DFT results

compound & symmetry & theory & density [g/cm³] \\
\hline
A15 AuTa₃ & Pm-3n & r²SCAN & 17.4 \\